{"formula": "FeCd₄OSe₄", "sg": "I-4", "xc": "TPSS", "magnetic moment per atom [Bohr magnetons per atom]": 0.40}
{"formula": "Ni₂Pd₅", "sg": "I4/mmm", "case": "(100) facet, film 6.7 angstroms in thickness", "xc": "r2SCAN", "magnetic moment per atom [Bohr magnetons per atom]": 0.52}
{"formula": "AlFe₃V₂", "sg": "P4/mmm", "xc": "AM05", "magnetic moment per atom [Bohr magnetons per atom]": 0.12}
{"formula": "CoPt3Cu3", "sg": "R3m", "case": "(11-20) surface, 6.6 Å film", "xc": "PBEsol", "magnetic moment per atom [Bohr magnetons per atom]": 0.27}
{"formula": "AgNi₃C", "sg": "Pm-3m", "xc": "PBEsol", "magnetic moment per atom [Bohr magnetons per atom]": 0.12}
{"formula": "AgCuPt₂Mn₄", "sg": "C222", "xc": "optB86b-vdW", "remark": "not the ground state", "magnetic moment per atom [Bohr magnetons per atom]": 2.00}
{"formula": "Mg2NiBr6", "sg": "C2/m", "case": "sheet, 1 layer", "xc": "HSE06+D3", "magnetic moment per atom [Bohr magnetons per atom]": 0.22}
{"formula": "CaIr2O6", "sg": "P-31m", "case": "(10-11) surface, 9.9 Å film", "xc": "PBEsol", "magnetic moment per atom [Bohr magnetons per atom]": 0.14}
{"formula": "Ti2Cu3Al", "sg": "Cmmm", "xc": "AM05", "magnetic moment per atom [Bohr magnetons per atom]": 0.21}
{"formula": "Sn₂Mn₃", "sg": "R-3m", "case": "(10-11) facet, film 4.5 angstroms in thickness", "xc": "PBEsol+SOC", "remark": "not the ground state; doubtful", "magnetic moment per atom [Bohr magnetons per atom]": 0.77}
{"formula": "Co₆MnTi₂As₆", "sg": "R-3", "xc": "r2SCAN", "magnetic moment per atom [Bohr magnetons per atom]": 0.47}
{"formula": "NiFe₃Mn", "sg": "R3m", "case": "(11-20) facet, film 7.3 angstroms in thickness", "xc": "PBEsol", "remark": "doubtful", "magnetic moment per atom [Bohr magnetons per atom]": 1.28}
{"formula": "Rh₃Ir₄Fe", "sg": "C2/m", "xc": "r2SCAN", "magnetic moment per atom [Bohr magnetons per atom]": 0.49}
{"formula": "NbMnRuIr", "sg": "F-43m", "case": "(110) surface, 8.7 Å film", "xc": "r2SCAN", "magnetic moment per atom [Bohr magnetons per atom]": 1.10}
{"formula": "CoMo₃", "sg": "Pm-3n", "xc": "r2SCAN", "magnetic moment per atom [Bohr magnetons per atom]": 0.54}
{"formula": "Ni₂PdPt₂Fe₅", "sg": "Pmmm", "case": "(110) facet, film 4.3 angstroms in thickness", "xc": "PBEsol", "magnetic moment per atom [Bohr magnetons per atom]": 1.75}
{"formula": "In₄RhSc₅", "sg": "P4/mmm", "case": "(101) facet, film 12.5 angstroms in thickness", "xc": "HSE06", "remark": "doubtful", "magnetic moment per atom [Bohr magnetons per atom]": 0.04}
{"formula": "AgCoHf₄", "sg": "P4/mmm", "case": "(101) facet, film 9.1 angstroms in thickness", "xc": "PBEsol", "magnetic moment per atom [Bohr magnetons per atom]": 0.01}
{"formula": "AlRuLa₂O₆", "sg": "R-3", "case": "(11-20) facet, film 8.3 angstroms in thickness", "xc": "r2SCAN", "magnetic moment per atom [Bohr magnetons per atom]": 0.10}
{"formula": "CoMn₅", "sg": "Cmmm", "xc": "r2SCAN", "remark": "doubtful", "magnetic moment per atom [Bohr magnetons per atom]": 1.04}
{"formula": "PdV₂", "sg": "P4/nmm", "case": "(100) facet, film 5.9 angstroms in thickness", "xc": "r2SCAN+D3(BJ)", "remark": "doubtful", "magnetic moment per atom [Bohr magnetons per atom]": 0.67}
{"formula": "CoRh₄", "sg": "I4/m", "case": "(110) facet, film 4.2 angstroms in thickness", "xc": "r2SCAN+rVV10", "magnetic moment per atom [Bohr magnetons per atom]": 1.51}
{"formula": "PbMnTeO₆", "sg": "P312", "case": "(11-20) facet, film 5.1 angstroms in thickness", "xc": "PBEsol+SOC", "remark": "not the ground state", "magnetic moment per atom [Bohr magnetons per atom]": 0.33}
{"formula": "IrCs₄O₄", "sg": "C2/m", "xc": "PBEsol", "magnetic moment per atom [Bohr magnetons per atom]": 0.33}